First-principles data

At the r2SCAN level, La3RhIn2Al3 (P-62m) shows an electric field gradient Vzz at La of -6.02 ×10²¹ V/m², a (Vxx − Vyy)/Vzz at the La site of 0.79, a La quadrupolar coupling constant CQ (absolute value) of 30.0 MHz, a highest La NQR frequency of 6.00 MHz, an electric field gradient Vzz at Rh of -4.47 ×10²¹ V/m² and a (Vxx − Vyy)/Vzz at the Rh site of 0.00.

At the r2SCAN+U level, CaFeSiO4·H2O (Cc) shows an electric field gradient Vzz at Ca of 1.35 ×10²¹ V/m², a (Vxx − Vyy)/Vzz at the Ca site of 0.89, a Ca quadrupolar coupling constant CQ (absolute value) of 1.33 MHz, a highest Ca NQR frequency of 0.262 MHz, an electric field gradient Vzz at Fe of 15.0 ×10²¹ V/m² and a (Vxx − Vyy)/Vzz at the Fe site of 0.38.

At the r2SCAN+rVV10 level, RbTl2TaI8 (P2/m) shows an electric field gradient Vzz at Rb of -2.64 ×10²¹ V/m², a (Vxx − Vyy)/Vzz at the Rb site of 0.60, a Rb quadrupolar coupling constant CQ (absolute value) of 8.51 MHz, a highest Rb NQR frequency of 4.50 MHz, an electric field gradient Vzz at Tl of 10.4 ×10²¹ V/m² and a (Vxx − Vyy)/Vzz at the Tl site of 0.74.

According to r2SCAN, CrNi5Rh6 (Cmmm) has an electric field gradient Vzz at Cr of -1.96 ×10²¹ V/m², a (Vxx − Vyy)/Vzz at the Cr site of 0.18, a Cr quadrupolar coupling constant CQ (absolute value) of 7.11 MHz and a highest Cr NQR frequency of 3.58 MHz.

At the r2SCAN level, LaYRh4Sn2 (P-6m2) shows an electric field gradient Vzz at La of -13.0 ×10²¹ V/m², a (Vxx − Vyy)/Vzz at the La site of 0.00, a La quadrupolar coupling constant CQ (absolute value) of 64.8 MHz, a highest La NQR frequency of 13.9 MHz, an electric field gradient Vzz at Y of -5.63 ×10²¹ V/m² and a (Vxx − Vyy)/Vzz at the Y site of 0.00.

At the r2SCAN+rVV10 level, C7H14ClN10O6Pr (P-1) shows an electric field gradient Vzz at Cl of -3.57 ×10²¹ V/m², a (Vxx − Vyy)/Vzz at the Cl site of 0.97, a Cl quadrupolar coupling constant CQ (absolute value) of 7.06 MHz and a highest Cl NQR frequency of 4.05 MHz.

According to r2SCAN, Hf2Zn2Ga (C2/m) has an electric field gradient Vzz at Ga of 4.91 ×10²¹ V/m², a (Vxx − Vyy)/Vzz at the Ga site of 0.41, a Ga quadrupolar coupling constant CQ (absolute value) of 20.3 MHz and a highest Ga NQR frequency of 10.4 MHz.

At the r2SCAN level, AuSb2As (R-3m) shows an electric field gradient Vzz at Sb of -1.35 ×10²¹ V/m², a (Vxx − Vyy)/Vzz at the Sb site of 0.00, a Sb quadrupolar coupling constant CQ (absolute value) of 17.7 MHz, a highest Sb NQR frequency of 5.30 MHz, an electric field gradient Vzz at As of -0.61 ×10²¹ V/m² and a (Vxx − Vyy)/Vzz at the As site of 0.00.